Relaxed structures from a DFT study of these cases:
- a Si vacancy with added H near the interface of amorphous SiO2 on amorphous InGaZnO4
- a Si vacancy near the interface of amorphous SiO2 on amorphous InGaZnO4

They can include metastable forms and reference structures, such as a clean host or a free molecule. Learned potentials proposed many of the starting structures, and made any amorphous part.

A periodic cell (Ga20In20O150Si34Zn20, charge +3, net moment 1 μB), relaxed in r2SCAN:
244
Lattice="11 0 0 0 11 0 0 0 26.3236" pbc="T T T"
O 4.778 10.291 0.03
O 7.655 9.984 0.129
Si 9.352 10.093 0.058
O 9.81 0.549 0.449
O 6.755 1.903 0.448
Zn 0.466 5.793 0.543
O 1.548 7.493 0.507
Zn 8.872 2.137 0.577
O 4.654 3.741 0.577
Ga 6.302 0.158 0.712
O 2.144 2.53 0.728
O 2.126 10.444 0.835
In 5.406 5.803 0.897
O 9.563 6.036 0.968
O 6.638 7.479 1.129
O 10.02 9.028 1.115
In 8.63 7.578 1.863
Ga 0.888 8.736 1.872
Zn 3.01 3.894 1.963
O 9.07 3.287 2.113
In 1.881 1.033 2.194
O 1.083 4.775 2.182
O 6.022 10.812 2.476
O 4.285 5.439 2.658
Zn 4.596 9.409 2.687
Ga 10.697 3.666 2.823
O 2.676 8.469 2.824
O 10.925 7.53 3.089
O 5.974 2.886 3.172
O 0.68 10.26 3.176
O 0.447 2.07 3.35
O 3.128 2.533 3.426
Zn 7.833 2.577 3.354
O 3.479 10.943 3.369
O 8.129 8.585 3.613
Zn 3.652 7.009 3.726
Ga 5.539 4.561 3.774
Zn 0.809 5.97 3.844
Zn 7.435 10.349 3.776
O 6.994 5.692 3.866
In 4.998 1.25 4.004
Ga 2.222 9.826 4.126
O 8.521 0.95 4.158
O 5.097 8.27 4.262
O 10.336 4.61 4.44
In 10.584 0.648 4.614
Zn 6.826 7.477 4.817
In 9.918 8.273 4.766
O 2.379 6.214 4.96
Ga 2.472 2.215 5.14
In 8.384 4.998 5.307
O 6.221 10.938 5.255
O 4.756 4.613 5.433
O 1.596 0.601 5.464
O 7.28 3.226 5.598
O 2.582 9.093 5.728
O 8.581 7.004 5.834
O 9.936 10.046 5.773
O 4.142 1.814 5.914
Zn 5.042 9.395 5.936
O 1.782 3.623 6.132
O 0.177 7.229 6.134
In 7.816 1.211 6.238
Zn 10.849 3.765 6.226
Ga 3.115 4.968 6.251
O 10.04 1.962 6.352
Ga 1.934 7.557 6.501
Ga 5.641 3.576 6.752
O 6.182 8.028 6.922
O 9.465 4.854 7.232
In 2.028 10.554 7.295
O 3.14 6.454 7.413
Ga 9.946 6.739 7.452
O 6.133 1.879 7.558
O 4.233 10.187 7.553
Ga 4.503 1.018 7.673
O 6.549 4.966 7.695
Zn 9.855 10.007 7.705
O 3.945 3.963 7.777
O 7.829 10.743 7.884
Zn 5.297 6.554 7.996
Ga 7.401 8.85 8.021
O 1.651 8.679 8.234
Zn 10.586 1.794 8.333
O 8.697 2.31 8.26
O 9.151 8.248 8.259
O 0.289 0.027 8.434
O 2.77 1.316 8.391
Ga 8.011 4.083 8.479
Ga 2.54 3.134 8.599
O 0.349 6.254 8.722
O 0.703 3.352 8.852
Ga 6.974 1.083 9.222
In 2.261 7.01 9.407
O 4.425 7.539 9.484
Ga 10.796 4.79 9.631
O 5.112 0.651 9.652
In 4.726 9.566 9.698
O 6.96 2.997 9.787
O 8.947 4.992 9.815
O 6.786 8.922 9.758
Zn 0.869 9.613 9.939
O 3.348 3.149 10.362
Zn 5.252 3.798 10.427
O 6.108 5.628 10.717
O 2.846 10.128 10.726
O 7.681 0.459 10.846
O 3.176 5.821 10.847
O 10.278 10.233 10.847
In 3.149 1.144 10.923
Ga 7.903 5.762 11.15
O 1.297 8.027 11.133
In 8.352 9.432 11.05
O 9.795 2.402 11.303
Ga 4.73 6.723 11.281
O 0.408 4.978 11.379
Zn 2.273 4.3 11.543
O 8.729 7.327 11.632
In 7.78 2.382 11.727
Ga 10.585 0.807 11.785
O 1.286 1.517 11.933
O 4.728 8.554 11.98
O 5.718 2.724 12.114
Zn 10.181 3.916 12.514
O 7.952 4.437 12.473
In 0.262 6.858 12.496
In 2.635 8.917 12.626
O 3.635 1.43 13.042
O 4.711 5.81 13.191
O 7.393 9.313 13.213
Ga 5.567 9.57 13.32
Si 5.154 1.871 13.404
O 9.879 10.984 13.382
O 5.927 0.413 13.498
O 2.501 4.246 13.47
O 2.253 6.905 13.484
Zn 8.425 7.681 13.577
O 10.082 5.592 13.69
O 10.287 8.332 13.689
O 1.326 10.053 13.742
O 8.208 1.996 13.938
In 1.829 2.193 13.903
In 6.364 4.555 13.888
Si 3.219 5.654 13.923
Zn 7.9 0.091 13.968
O 10.782 2.809 14.04
Si 10.789 9.818 14.118
O 4.102 9.307 14.441
O 5.399 2.902 14.619
O 7.304 6.4 14.601
Si 9.427 2.52 14.881
Si 9.6 5.407 15.212
O 8.889 3.969 15.431
O 3.504 5.66 15.523
O 8.404 6.511 15.61
O 10.366 9.992 15.696
O 2.186 2.175 15.869
Si 4.006 9.761 16.01
O 9.78 1.553 16.124
O 10.839 5.672 16.182
O 5.412 10.504 16.287
O 2.75 10.669 16.395
O 7.913 10.815 16.361
Si 9.536 0.027 16.604
Si 2.465 1.147 17.044
Si 3.492 5.042 17.008
O 3.943 8.467 16.987
O 4.559 3.856 17.105
Si 6.54 0.186 17.201
O 6.305 1.778 17.334
O 1.972 4.659 17.448
Si 0.557 5.429 17.591
O 3.771 1.522 17.952
Si 5.009 2.56 17.951
O 7.466 4.847 18.019
O 1.233 1.039 18.084
O 4.026 6.148 18.099
O 0.903 6.936 18.134
O 9.906 10.833 18.15
Si 4.213 7.7 18.348
O 10.53 4.672 18.573
O 7.434 5.89 18.621
O 6.562 10.547 18.69
Si 10.933 0.787 18.983
O 5.539 8.171 19.147
O 10.1 2.138 19.279
O 5.415 3.047 19.444
O 2.923 8.115 19.486
Si 1.362 7.339 19.601
Si 10.301 3.641 19.806
Si 5.92 9.638 19.845
O 0.4 8.424 20.262
O 0.359 0.059 20.358
O 3.122 3.838 20.394
O 4.422 10.074 20.36
O 1.648 6.068 20.503
O 0.626 3.639 20.706
Si 4.707 3.79 20.683
O 9.059 4.118 20.736
O 5.142 5.354 20.854
Si 3.488 8.917 20.96
Si 1.861 4.558 21.077
Si 0.655 9.737 21.207
O 6.788 9.669 21.186
O 2.22 9.579 21.635
O 4.141 7.699 21.766
O 4.979 3 22.055
Si 5.053 6.375 22.105
Si 8.822 3.932 22.331
O 6.548 6.879 22.36
O 7.545 2.993 22.585
O 10.835 9.727 22.561
O 2.012 4.742 22.657
Si 6.792 10.311 22.719
O 6.091 0.771 22.768
O 8.938 7.993 22.839
Si 6.116 2.363 23.011
O 10.183 3.383 22.997
O 8.37 10.57 23.011
O 8.563 5.367 23.102
Si 7.88 6.854 23.243
O 4.422 5.589 23.386
Si 9.471 9.447 23.354
O 6.123 9.308 23.769
Si 2.952 5.075 23.917
O 5.757 2.755 24.543
Si 10.592 3.413 24.573
O 2.36 6.369 24.702
O 0.764 2.327 24.804
O 2.979 3.711 24.797
O 7.576 6.934 24.837
O 9.769 9.486 24.93
O 3.016 0.934 25.144
O 2.827 9.104 25.073
O 10.931 4.904 25.158
O 9.15 3.148 25.308
Si 2.26 2.375 25.436
In 8.714 5.242 25.626
In 6.181 8.463 25.62
Si 2.75 7.59 25.702
Si 3.165 10.483 25.904
Si 5.951 3.187 26.094
O 6.862 4.547 26.25
O 4.303 7.289 26.172

A periodic cell (Ga20In20O150Si34Zn20, charge +3, net moment 1 μB), relaxed in r2SCAN:
244
Lattice="11 0 0 0 11 0 0 0 26.3236" pbc="T T T"
Si 9.283 10.094 0.117
O 7.588 9.962 0.176
O 4.659 10.251 0.217
O 6.686 1.898 0.44
O 1.534 7.462 0.525
O 9.708 0.546 0.564
O 4.609 3.747 0.586
Zn 0.426 5.786 0.566
Ga 6.261 0.156 0.719
Zn 8.801 2.162 0.663
O 2.108 2.508 0.726
O 1.966 10.383 0.803
In 5.395 5.791 0.884
O 9.516 6.008 1.019
O 6.603 7.483 1.198
O 9.973 9.019 1.157
Ga 0.892 8.771 1.841
Zn 3.003 3.887 1.931
In 8.605 7.572 1.918
In 1.801 1.02 2.158
O 9.042 3.255 2.242
O 1.075 4.767 2.205
Zn 4.56 9.447 2.522
O 6.067 10.84 2.503
O 4.343 5.461 2.687
O 2.713 8.497 2.812
Ga 10.689 3.679 2.886
O 10.974 7.528 3.098
O 6.04 2.928 3.212
O 0.695 10.272 3.161
O 3.464 10.98 3.214
O 0.444 2.076 3.37
O 3.15 2.584 3.406
Zn 7.877 2.54 3.55
Zn 3.667 7.035 3.681
O 8.191 8.593 3.719
Ga 5.603 4.606 3.797
In 4.984 1.266 3.879
Zn 0.861 5.971 3.854
Zn 7.361 10.313 3.904
O 7.071 5.734 3.966
Ga 2.255 9.887 4.114
O 5.141 8.3 4.213
O 8.503 0.853 4.356
O 10.391 4.624 4.529
In 10.653 0.649 4.669
In 10.019 8.264 4.798
Zn 6.849 7.488 4.878
O 2.444 6.234 4.954
Ga 2.575 2.279 5.129
O 5.965 10.795 5.211
O 1.8 0.611 5.351
In 8.463 5.078 5.423
O 4.822 4.698 5.467
O 7.373 3.273 5.617
O 2.733 9.069 5.689
O 4.315 1.974 5.827
O 10.713 9.893 5.821
Zn 4.883 9.272 5.908
O 8.646 7.107 5.992
O 0.227 7.112 6.167
O 10.208 1.939 6.341
O 1.924 3.627 6.253
Zn 10.938 3.752 6.316
Ga 3.194 5.048 6.277
In 8.078 1.42 6.443
Ga 1.951 7.586 6.516
Ga 5.692 3.609 6.723
O 6.174 7.97 6.876
In 1.957 10.563 7.204
O 9.509 4.865 7.343
O 8.19 10.509 7.25
Ga 4.555 0.999 7.476
O 3.058 6.441 7.468
O 4.34 10.174 7.529
O 6.175 1.89 7.565
Ga 10.026 6.757 7.553
Zn 10.032 9.939 7.644
O 6.648 5.003 7.676
Ga 7.487 8.905 7.773
O 4.065 3.955 7.905
O 2.819 1.294 8.087
O 1.681 8.711 8.202
Zn 10.45 1.761 8.399
Ga 2.479 3.041 8.441
Zn 5.687 6.669 8.371
O 9.196 8.246 8.442
O 0.333 0.064 8.491
O 8.539 2.276 8.477
Ga 8.033 4.111 8.585
O 0.647 3.33 8.726
O 0.375 6.297 8.843
Ga 6.759 1.6 9.375
In 2.351 7.015 9.418
O 4.399 7.687 9.537
O 6.874 9.166 9.508
Ga 10.855 4.748 9.621
O 5.079 0.752 9.663
In 4.793 9.677 9.697
Zn 4.873 4.177 9.825
O 6.676 3.406 9.912
O 9.022 4.875 9.975
Zn 1.038 9.715 9.959
O 3.192 3.04 10.241
O 6.357 6.247 10.448
O 3.587 5.61 10.649
In 8.627 9.155 10.641
O 7.783 0.701 10.69
O 2.896 10.208 10.778
O 10.37 10.245 10.849
In 3.338 1.193 11.12
O 1.412 8.004 11.11
Ga 7.972 5.838 11.184
O 0.611 4.917 11.308
O 9.784 2.358 11.391
Ga 4.853 6.825 11.375
Zn 2.459 4.28 11.522
O 9.018 7.282 11.668
In 7.773 2.723 11.845
Ga 10.642 0.769 11.884
O 1.338 1.521 12.033
O 5.811 2.121 12.027
O 4.722 8.621 12.089
In 0.298 6.787 12.421
O 7.434 9.728 12.399
Zn 10.668 3.699 12.524
O 7.633 4.681 12.565
In 2.628 8.927 12.69
O 3.75 1.344 13.236
O 4.755 5.873 13.226
O 2.599 4.171 13.43
O 2.29 6.831 13.383
O 9.911 10.905 13.427
Si 5.311 1.792 13.524
Ga 5.461 9.571 13.543
O 10.334 5.34 13.623
O 7.207 8.858 13.621
Zn 8.657 7.576 13.664
O 10.46 8.256 13.728
Zn 7.964 0.146 13.757
O 1.349 10.095 13.821
O 5.993 0.317 13.931
O 8.309 2.027 13.878
Si 3.243 5.609 13.917
In 1.942 2.074 14.037
O 10.899 2.635 14.13
Si 10.825 9.768 14.205
In 6.454 4.893 14.293
O 5.579 3.037 14.505
O 3.959 9.283 14.561
Si 9.495 2.432 14.92
O 8.205 6.194 14.886
Si 9.581 5.325 15.075
O 8.999 3.87 15.485
O 3.387 5.565 15.527
O 5.73 6.525 15.722
O 10.281 9.876 15.74
O 2.227 2.022 15.995
O 9.737 1.419 16.139
O 10.625 5.804 16.192
Si 3.931 9.664 16.164
O 5.311 10.448 16.407
O 7.837 10.738 16.478
O 2.65 10.496 16.634
Si 9.454 10.916 16.669
Si 3.332 4.966 17.038
O 6.186 6.636 16.965
O 4.036 8.308 17.021
O 4.334 3.706 17.077
Si 2.406 1.016 17.213
Si 6.466 0.132 17.29
O 6.196 1.729 17.373
O 1.779 4.737 17.425
Si 0.337 5.481 17.606
Si 4.877 7.33 17.949
Si 4.891 2.493 17.999
O 3.705 1.404 18.121
O 3.987 6.01 18.127
O 1.132 1.031 18.189
O 9.865 10.732 18.202
O 0.574 6.942 18.256
O 10.374 4.559 18.52
O 6.492 10.495 18.776
Si 10.825 0.726 19.067
O 5.692 8.006 19.163
O 9.938 2.057 19.315
O 5.334 3.099 19.43
O 2.589 8.053 19.599
Si 1.129 7.341 19.707
Si 10.212 3.57 19.794
Si 5.833 9.517 19.874
O 4.305 9.89 20.25
O 0.249 0.034 20.449
O 3.059 3.963 20.404
O 0.146 8.389 20.447
O 1.302 6.001 20.576
O 0.571 3.506 20.655
Si 4.641 3.836 20.683
O 9.016 4.106 20.764
O 5.189 5.355 20.87
Si 3.289 8.797 20.87
Si 1.716 4.534 21.082
O 6.641 9.608 21.259
Si 0.567 9.71 21.304
O 2.141 9.57 21.69
O 4.042 7.659 21.757
O 4.895 2.997 22.037
Si 4.976 6.382 22.104
Si 8.755 3.924 22.348
O 6.45 6.906 22.467
O 7.469 2.997 22.604
O 1.886 4.659 22.68
O 10.774 9.789 22.686
O 6.001 0.774 22.771
Si 6.678 10.301 22.755
O 8.873 7.998 22.9
Si 6.03 2.365 22.994
O 10.104 3.367 23.04
O 8.496 5.361 23.133
O 8.258 10.554 23.052
Si 7.819 6.85 23.279
O 4.327 5.537 23.35
Si 9.39 9.466 23.403
Si 2.873 5.018 23.892
O 6.001 9.37 23.873
O 5.675 2.759 24.536
Si 10.536 3.38 24.605
O 2.313 6.304 24.729
O 0.704 2.287 24.827
O 2.932 3.659 24.792
O 7.545 6.922 24.889
O 9.678 9.508 24.988
O 2.808 9.054 25.085
O 2.968 0.882 25.179
O 10.881 4.875 25.197
Si 2.211 2.335 25.43
O 9.11 3.124 25.378
In 8.688 5.235 25.639
In 6.162 8.431 25.649
Si 2.723 7.535 25.699
Si 3.082 10.429 25.931
Si 5.894 3.181 26.078
O 6.826 4.527 26.25
O 4.282 7.254 26.175

A periodic cell (Ga20In20O150Si34Zn20, charge +3, net moment 1 μB), relaxed in r2SCAN:
244
Lattice="11 0 0 0 11 0 0 0 26.3236" pbc="T T T"
Si 9.267 10.102 0.094
O 4.687 10.301 0.114
O 7.578 9.989 0.163
O 6.7 1.921 0.433
O 9.71 0.565 0.512
Zn 0.42 5.808 0.536
O 1.509 7.497 0.511
Zn 8.812 2.179 0.597
O 4.611 3.765 0.583
Ga 6.241 0.182 0.713
O 2.112 2.527 0.734
O 2.029 10.42 0.845
In 5.358 5.824 0.878
O 9.507 6.045 0.964
O 6.56 7.52 1.15
O 9.961 9.057 1.16
In 8.559 7.584 1.853
Ga 0.898 8.762 1.859
Zn 3.016 3.887 1.952
O 9.081 3.29 2.148
In 1.905 1.032 2.204
O 1.091 4.783 2.163
O 6.044 10.834 2.494
O 4.308 5.445 2.678
Zn 4.633 9.397 2.658
Ga 10.729 3.665 2.827
O 2.728 8.464 2.817
O 10.981 7.53 3.082
O 6.007 2.896 3.176
O 0.704 10.239 3.218
O 0.463 2.062 3.344
O 3.155 2.53 3.426
Zn 7.863 2.598 3.427
O 3.503 10.942 3.352
O 8.151 8.582 3.63
Zn 3.702 7.018 3.736
Ga 5.58 4.577 3.768
Zn 0.87 5.974 3.823
Zn 7.478 10.357 3.762
O 7.042 5.703 3.888
In 5.036 1.243 3.99
Ga 2.274 9.804 4.123
O 8.572 0.948 4.157
O 5.146 8.277 4.271
O 10.392 4.613 4.444
In 10.637 0.64 4.626
In 9.973 8.282 4.741
Zn 6.876 7.48 4.847
O 2.426 6.213 4.973
Ga 2.535 2.204 5.153
In 8.446 5.005 5.316
O 6.277 10.94 5.258
O 4.821 4.609 5.441
O 1.648 0.599 5.484
O 7.364 3.211 5.581
O 2.649 9.094 5.738
O 8.664 7.006 5.842
O 9.928 10.05 5.768
O 4.21 1.798 5.915
Zn 5.116 9.392 5.939
O 1.844 3.626 6.112
O 0.245 7.3 6.149
In 7.885 1.185 6.236
Zn 10.916 3.748 6.217
Ga 3.178 4.955 6.261
O 10.12 1.942 6.371
Ga 2.015 7.541 6.49
Ga 5.71 3.568 6.749
O 6.273 8.017 6.924
O 9.549 4.851 7.23
In 2.128 10.546 7.303
O 3.227 6.457 7.413
Ga 10.03 6.74 7.447
O 6.213 1.881 7.56
O 4.333 10.165 7.569
Ga 4.601 0.994 7.675
O 6.64 4.947 7.688
Zn 9.928 9.99 7.69
O 4.01 3.952 7.776
O 7.9 10.731 7.885
Zn 5.396 6.538 8.004
Ga 7.486 8.838 8.037
O 8.784 2.29 8.255
O 9.238 8.237 8.28
O 1.77 8.685 8.288
O 2.876 1.285 8.4
Zn 10.677 1.77 8.354
O 0.369 10.989 8.44
Ga 8.104 4.069 8.479
Ga 2.65 3.095 8.638
O 0.463 6.242 8.693
O 0.808 3.318 8.845
Ga 7.086 1.078 9.213
In 2.381 6.981 9.416
O 4.54 7.518 9.498
Ga 10.911 4.775 9.597
O 5.238 0.622 9.669
In 4.834 9.542 9.743
O 7.085 2.979 9.797
O 9.065 4.962 9.809
O 6.895 8.9 9.781
Zn 0.953 9.564 9.93
O 3.476 3.107 10.384
Zn 5.386 3.766 10.494
O 6.232 5.601 10.737
O 7.843 0.436 10.812
O 3.314 5.791 10.849
O 2.97 10.104 10.784
O 10.401 10.197 10.856
In 3.313 1.115 11.011
O 1.381 8.003 11.133
In 8.467 9.375 11.084
Ga 8.035 5.717 11.161
O 9.95 2.32 11.306
O 0.552 4.938 11.33
Ga 4.859 6.703 11.311
Zn 2.409 4.277 11.554
In 7.924 2.349 11.745
O 8.861 7.262 11.688
Ga 10.742 0.734 11.869
O 1.436 1.456 11.992
O 4.842 8.497 12.035
O 5.847 2.592 12.083
Zn 10.436 3.799 12.502
O 8.083 4.388 12.47
In 0.351 6.804 12.509
In 2.725 8.901 12.68
O 3.781 1.423 13.126
O 7.527 9.291 13.102
O 4.873 5.775 13.242
Si 5.322 1.838 13.444
O 2.388 6.856 13.426
Ga 5.672 9.476 13.425
O 9.941 10.871 13.379
O 6.048 0.35 13.544
O 2.647 4.201 13.468
O 10.444 5.367 13.718
Zn 8.46 7.659 13.657
O 10.353 8.213 13.744
O 1.348 9.961 13.804
O 8.336 1.937 13.908
Si 3.345 5.619 13.93
Zn 7.984 0.041 14
In 1.985 2.16 13.981
O 10.906 2.62 14.004
In 6.593 4.597 13.96
Si 10.814 9.714 14.179
O 4.08 9.382 14.431
O 5.608 2.923 14.608
O 8.095 6.072 14.714
Si 9.558 2.413 14.881
Si 9.541 5.344 15.068
O 6.509 8.184 15.102
O 9.061 3.847 15.456
O 3.555 5.666 15.525
O 5.922 7.188 15.646
O 10.253 9.867 15.715
O 2.18 2.156 15.959
Si 3.994 9.812 16.025
O 9.868 1.43 16.111
O 5.341 10.681 16.226
O 10.436 5.947 16.255
O 2.684 10.632 16.435
O 7.86 10.868 16.399
Si 9.496 10.95 16.646
Si 3.352 5.105 17.032
O 6.304 7.106 17.033
O 4.095 8.532 17
Si 2.415 1.098 17.128
Si 6.465 0.252 17.225
O 4.301 3.811 17.154
O 1.762 4.925 17.306
O 6.228 1.843 17.395
Si 0.301 5.607 17.584
Si 4.891 7.5 17.934
O 3.719 1.453 18.044
Si 4.888 2.57 18.005
O 1.161 1.012 18.131
O 3.987 6.186 18.083
O 9.862 10.769 18.188
O 0.548 7.053 18.262
O 10.411 4.63 18.514
O 6.43 10.527 18.669
Si 10.853 0.764 19.028
O 9.989 2.114 19.254
O 5.608 8.096 19.251
O 5.323 3.112 19.465
O 2.576 8.173 19.599
Si 1.134 7.425 19.709
Si 10.225 3.623 19.765
Si 5.806 9.627 19.862
O 4.294 10.018 20.298
O 0.261 0.089 20.423
O 3.041 3.988 20.379
O 1.34 6.066 20.542
O 0.142 8.442 20.482
O 0.558 3.575 20.661
Si 4.617 3.879 20.69
O 9.002 4.129 20.721
O 5.139 5.408 20.86
Si 3.285 8.894 20.88
Si 1.716 4.594 21.065
O 6.672 9.75 21.209
Si 0.563 9.78 21.31
O 2.132 9.649 21.715
O 4.021 7.734 21.758
O 4.866 3.064 22.061
Si 4.951 6.45 22.084
Si 8.743 3.971 22.307
O 6.441 6.958 22.413
O 7.452 3.056 22.575
O 1.893 4.712 22.662
O 10.751 9.878 22.679
Si 6.672 10.371 22.737
O 5.986 0.837 22.785
O 8.857 8.056 22.86
Si 6.018 2.428 22.994
O 10.092 3.411 23.003
O 8.491 5.415 23.086
O 8.245 10.617 23.078
Si 7.803 6.904 23.234
O 4.318 5.613 23.35
Si 9.374 9.513 23.389
O 5.993 9.392 23.811
Si 2.868 5.071 23.884
O 5.689 2.821 24.539
Si 10.528 3.423 24.564
O 2.278 6.35 24.714
O 0.697 2.342 24.822
O 2.917 3.714 24.794
O 7.519 6.964 24.845
O 9.665 9.5 24.976
O 2.774 9.102 25.082
O 2.943 0.925 25.165
O 10.854 4.921 25.157
O 9.097 3.16 25.33
Si 2.204 2.381 25.433
In 8.662 5.277 25.586
In 6.115 8.479 25.607
Si 2.697 7.579 25.684
Si 3.09 10.475 25.918
Si 5.905 3.214 26.087
O 4.254 7.285 26.148
O 6.831 4.563 26.275

A periodic cell (Ga20In20O150Si34Zn20, charge +4), relaxed in r2SCAN:
244
Lattice="11 0 0 0 11 0 0 0 26.3236" pbc="T T T"
Si 9.294 10.103 0.089
O 4.718 10.282 0.133
O 7.608 9.988 0.157
O 6.728 1.912 0.442
O 9.73 0.566 0.527
Zn 0.449 5.81 0.547
O 1.542 7.492 0.518
Zn 8.824 2.176 0.631
O 4.647 3.767 0.597
Ga 6.271 0.172 0.727
O 2.166 2.527 0.739
O 2.053 10.412 0.84
In 5.393 5.819 0.886
O 9.531 6.033 0.971
O 6.593 7.516 1.157
O 9.984 9.056 1.157
In 8.586 7.585 1.853
Ga 0.93 8.77 1.855
Zn 3.031 3.894 1.963
In 1.914 1.032 2.191
O 9.06 3.275 2.194
O 1.087 4.772 2.172
O 6.069 10.825 2.509
Zn 4.641 9.405 2.644
O 4.317 5.451 2.678
Ga 10.723 3.662 2.846
O 2.755 8.482 2.824
O 10.995 7.534 3.075
O 6.001 2.898 3.175
O 0.727 10.246 3.197
O 0.458 2.05 3.31
O 3.527 10.957 3.34
O 3.152 2.547 3.448
Zn 7.853 2.588 3.493
O 8.157 8.579 3.64
Zn 3.705 7.023 3.731
Ga 5.578 4.578 3.776
Zn 0.857 5.966 3.822
Zn 7.473 10.345 3.806
O 7.041 5.696 3.919
In 5.049 1.246 4.009
Ga 2.286 9.839 4.13
O 8.554 0.923 4.193
O 5.16 8.278 4.28
O 10.386 4.608 4.466
In 10.65 0.637 4.619
In 9.98 8.26 4.742
Zn 6.877 7.472 4.861
O 2.425 6.201 4.956
Ga 2.551 2.209 5.171
O 6.279 10.941 5.281
O 1.701 0.575 5.448
O 4.81 4.617 5.447
In 8.432 4.989 5.368
O 7.35 3.196 5.556
O 2.651 9.076 5.727
O 8.64 7.001 5.846
O 10.023 10.014 5.766
O 4.23 1.831 5.939
Zn 5.106 9.389 5.948
O 0.217 7.217 6.134
O 1.852 3.599 6.193
Zn 10.898 3.735 6.232
In 7.944 1.236 6.315
O 10.145 1.919 6.276
Ga 3.171 4.968 6.262
Ga 1.979 7.534 6.455
Ga 5.674 3.552 6.75
O 6.254 8.009 6.941
O 9.518 4.825 7.285
In 2.105 10.545 7.286
O 3.174 6.462 7.408
Ga 9.997 6.721 7.463
O 6.204 1.901 7.576
O 4.307 10.18 7.553
Ga 4.601 1.006 7.72
O 6.615 4.924 7.699
Zn 9.909 9.966 7.685
O 3.991 3.972 7.807
O 7.904 10.704 7.897
Zn 5.377 6.525 8.019
Ga 7.465 8.839 8.062
O 1.676 8.692 8.243
Zn 10.527 1.763 8.256
O 9.213 8.222 8.283
O 0.337 0.022 8.418
O 2.838 1.298 8.393
O 8.658 2.231 8.372
Ga 2.537 3.12 8.537
Ga 8.01 4.002 8.589
O 0.392 6.236 8.723
O 0.697 3.297 8.812
Ga 7.127 1.162 9.242
In 2.302 7.001 9.38
O 4.471 7.545 9.465
Ga 10.8 4.749 9.576
O 5.211 0.641 9.65
In 4.793 9.571 9.726
O 6.849 8.892 9.807
O 6.908 3.044 9.914
O 8.959 4.964 9.892
Zn 0.872 9.6 9.891
O 3.34 3.138 10.335
Zn 5.206 3.806 10.382
O 2.868 10.111 10.702
O 6.119 5.638 10.765
O 3.209 5.824 10.834
O 10.298 10.241 10.795
O 7.741 0.481 10.904
In 3.115 1.131 10.863
O 1.31 8.055 11.093
In 8.376 9.431 11.12
Ga 7.914 5.743 11.235
O 9.776 2.407 11.348
O 0.481 4.952 11.296
Ga 4.743 6.747 11.267
Zn 2.328 4.291 11.539
O 8.79 7.3 11.726
Ga 10.576 0.796 11.79
In 7.775 2.427 11.827
O 1.269 1.541 11.897
O 4.73 8.54 11.98
O 5.665 2.712 12.196
In 0.262 6.835 12.403
Zn 10.461 3.796 12.503
O 7.837 4.511 12.644
In 2.627 8.947 12.647
O 3.614 1.259 12.994
O 4.652 5.819 13.246
O 7.401 9.223 13.303
Ga 5.572 9.499 13.349
O 9.814 10.899 13.321
O 5.967 0.329 13.409
Si 5.106 1.722 13.413
O 2.223 6.905 13.439
O 2.495 4.205 13.467
O 10.339 5.427 13.636
In 6.071 4.35 13.729
Zn 8.55 7.723 13.672
O 10.415 8.303 13.699
O 1.319 10.159 13.718
In 1.864 2.065 13.924
O 8.2 1.982 13.995
O 10.809 2.646 14.036
Si 3.136 5.646 13.954
Zn 7.878 0.064 14.087
Si 10.799 9.829 14.119
O 4.087 9.29 14.443
O 5.273 2.709 14.672
Si 9.452 2.49 14.917
Si 9.745 5.367 15.134
O 8.501 6.498 15.132
O 9.03 3.966 15.462
O 3.389 5.657 15.549
O 6.984 5.671 15.591
O 10.322 9.987 15.673
O 2.181 2.067 15.882
O 6.163 6.59 15.894
Si 4.057 9.755 16.03
O 9.78 1.526 16.16
O 10.882 5.733 16.18
O 5.406 10.64 16.166
O 7.889 10.826 16.362
O 2.754 10.566 16.466
Si 9.52 0.005 16.638
O 4.236 8.47 16.98
Si 2.453 1.063 17.09
O 4.463 3.829 17.076
Si 3.433 5.064 17.062
Si 6.5 0.224 17.201
O 6.468 7.043 17.207
O 6.291 1.814 17.37
O 1.927 4.753 17.557
Si 0.482 5.495 17.662
O 3.76 1.482 17.971
Si 4.958 2.567 17.96
Si 4.987 7.479 17.982
O 1.202 0.99 18.1
O 4.103 6.156 18.076
O 9.888 10.781 18.17
O 0.67 6.985 18.256
O 10.451 4.612 18.532
O 6.458 10.507 18.644
Si 10.903 0.751 19.018
O 10.044 2.098 19.269
O 5.682 8.099 19.289
O 5.356 3.101 19.434
O 2.658 8.153 19.595
Si 1.218 7.399 19.71
Si 10.267 3.604 19.79
Si 5.859 9.64 19.877
O 4.345 10.019 20.308
O 0.321 0.06 20.399
O 3.087 3.95 20.4
O 0.207 8.418 20.453
O 1.419 6.052 20.564
O 0.6 3.568 20.684
Si 4.668 3.858 20.679
O 9.042 4.11 20.741
O 5.176 5.394 20.849
Si 3.344 8.883 20.886
Si 1.771 4.572 21.084
O 6.735 9.78 21.21
Si 0.613 9.754 21.293
O 2.178 9.625 21.712
O 4.082 7.728 21.764
O 4.934 3.048 22.048
Si 5.002 6.433 22.079
Si 8.789 3.96 22.328
O 6.495 6.934 22.401
O 7.505 3.044 22.611
O 1.936 4.691 22.682
O 10.792 9.858 22.657
Si 6.723 10.372 22.75
O 6.028 0.831 22.819
O 8.9 8.049 22.87
Si 6.064 2.422 23.009
O 10.134 3.397 23.027
O 8.542 5.406 23.112
O 8.295 10.617 23.092
Si 7.846 6.898 23.24
O 4.367 5.603 23.349
Si 9.423 9.508 23.387
O 6.043 9.372 23.804
Si 2.921 5.061 23.891
O 5.72 2.825 24.549
Si 10.581 3.412 24.581
O 2.323 6.334 24.725
O 0.752 2.339 24.834
O 2.978 3.706 24.804
O 7.55 6.96 24.85
O 9.72 9.513 24.975
O 2.811 9.091 25.084
O 2.994 0.916 25.175
O 10.892 4.92 25.166
Si 2.262 2.376 25.439
O 9.162 3.157 25.377
In 8.69 5.274 25.582
In 6.143 8.472 25.608
Si 2.732 7.57 25.689
Si 3.125 10.463 25.922
Si 5.937 3.21 26.097
O 4.289 7.28 26.159
O 6.871 4.554 26.29
